DFT results

amorphous InGaZnO_x (In/Ga/Zn molar ratio 3/1/2), hydroxyl's O at an O vacancy holding two H (charge +2) / r2SCAN ΔSCF (remark: a learned potential made the glass; without the cell's charged background, about 0.2 eV higher per unit of positive charge; some sites include a lasting rearrangement of the glass) / mean shift in O 1s core-electron binding energy (ΔCEBE) across 5 sites, measured from the oxygen average in the defect-free film: 1.42 eV / shift in O 1s core-electron binding energy (ΔCEBE) from the O average of the film without defects, minimum of 5 sites: 1.20 eV / highest O 1s core-level shift among 5 sites, relative to the mean O 1s binding energy of the defect-free film: 2.10 eV
free-standing HfO2 slab (parent phase: monoclinic P21/c, orientation: (011), cation layers: 8), 3 NH3 adsorbed on each surface per 37 Å² cell / PBEsol on r2SCAN+rVV10 geometries (remark: not checked against measurements; sensitive to the arrangement of H) / magnitude of the vacuum potential step across the slab: 0.14 eV
Ti(N(CH3)2)2 adsorbed on N/Ti-terminated TiN(100) / RPBE//rev-vdW-DF2 (remark: the same calculation in rev-vdW-DF2 missed its lab check) / ΔE_form (ref. Ti(s), CH4(g), NH3(g), H2(g)): 4.29 eV
Al(CH3CH(CH2)CH3)Br2 adsorbed on Al/Sc-terminated Al3Sc(111) / detailed balance with unit sticking on optB88-vdW//rev-vdW-DF2 (remark: the same calculation in rev-vdW-DF2 missed its lab check on binding energies) / log10(k_des/s⁻¹) at 200 °C: -5.0 / log10(k_des/s⁻¹) at 300 °C: -1.1 / log10(k_des/s⁻¹) at 400 °C: 1.7
gas-phase dissociative electron attachment e⁻ + StBu → tBu + S⁻, parent molecule: tert-butanethiyl radical / ωB97M-V//ωB97X-D3(BJ) (remark: not checked against measurements) / 0 K thermochemical limit for the reaction: 0.86 eV
amorphous Ga-Zn-O with Ga:Zn = 5:1, Ga atom (bonded to 5 O; 3.53 Å from the defect) at interstitial H (charge -1; as a hydroxyl; nearest metals Ga at 2.3 Å, Zn at 2.8 Å, Ga at 3.0 Å, Ga at 3.1 Å and Ga at 3.1 Å) / r2SCAN (remark: such values missed their lab check; a learned potential made the glass; metals trap two of the electrons, and in HSE06 such forms are almost never as stable as charge +1) / ⁷¹Ga quadrupole coupling constant (C_Q): 14.4 MHz / asymmetry parameter of the nuclear quadrupole interaction: 0.71
bare Ru(0001), C atom (in C6H6N; bonded to N and 2 C) of the adsorbed product of the step aniline → NHPh* + H* (aniline dissociates at a bond to H), coverage 0.99 per nm² / r2SCAN ΔSCF on r2SCAN+rVV10 geometries (remark: its lab check passed, but had no case like this; the product may have lower forms) / carbon 1s electron binding energy below the Fermi level after calibration against a single experimental peak: 285.48 eV
subsurface interstitial H under the Al-terminated θ-CuAl2(001) surface, the most weakly bound atom of an adsorbed layer of 9.6 H atoms/nm² (7 per cell), with the others left on the surface, most stable site up to 2.15 Å deep / BEEF-vdW on rescaled rev-vdW-DF2 geometries (remark: the same calculation in rev-vdW-DF2 missed its lab check on pure metals) / relative energy (on-surface hydrogen taken as zero): 0.36 eV